With harmonic transition-state theory on RPBE//rev-vdW-DF2, we obtain for Mo(NH₃)F₆* dissociation to Mo(NH₃)F₅* and F* on the Mo/N termination of β-Mo₂N(001) (remark: the program warned about an electronic state) a decadic logarithm of the forward rate coefficient in s⁻¹ at 200 °C of 12.6, a decadic logarithm of the forward rate coefficient in s⁻¹ at 300 °C of 12.7, a decadic logarithm of the forward rate coefficient in s⁻¹ at 400 °C of 12.8 and a log₁₀(k_−1/s⁻¹), reverse step, per site with θ = 1 for each reacting adsorbate, T = 300 °C of 11.3.